crystal	space group	case	functional	remark	result
single-layer MoS2 with an amorphous SiO2 overlayer	-	O atom (bonded to 3 Si at 1.76 to 1.78 Å; 5.0 Å from the defect's centre; 5.9 Å into the amorphous SiO2 from the interface) at an O vacancy (charge +2; 2.7 Å into the amorphous SiO2 from the interface) in a stack	HSE06 ΔSCF on HSE06+D3(BJ) geometries	atoms' shifts narrowly missed their lab check; one small model of the interface; atoms move off their sites; not converged with the cell's size	core-level O 1s binding-energy shift (relative to the mean line inside the amorphous SiO2 without the defect) 3.29 eV
amorphous InGaZnO4	-	O atom (neighbours Ga at 1.87 Å (which has 5 O), In at 1.99 Å (5 O), In at 2.17 Å (6 O); 2.56 Å from the defect) at an O vacancy (charge +2; the missing O was bonded to 2 In and 2 Ga; nearest metals In at 2.2 Å, Ga at 2.3 Å, Ga at 2.4 Å, In at 2.7 Å and Ga at 3.3 Å)	r²SCAN ΔSCF	not checked against measurements; a learned potential made the glass; without the cell's charged background, about 0.2 eV higher per unit of positive charge	core-level O 1s binding-energy shift (relative to its element's mean in the defect-free film) -0.24 eV
clean (0001) surface of cobalt	-	Cl atom (bonded to Ta, and to 2 Co of the surface; one of 2 alike) of intact adsorbed TaCl5, coverage = 1.19/nm2	r²SCAN on r²SCAN+rVV10 geometries	-	Bader charge of Cl (ground state) -0.58 e; Bader charge of Cl (with the core hole, counting its charge) -0.06 e; adsorbate's gain of Bader electrons with the core hole (which overstates the charge transfer) 0.66
CoSi	P213	antisite disorder, long-range order parameter 0.75, where 1 is ordered and 0 random, begun with parallel moments	DFT (PBEsol)	-	typical distance from Co to the nearest Co 2.55 Å; typical distance from Co to the nearest Si 2.25 Å; typical distance from Si to the nearest Si 2.52 Å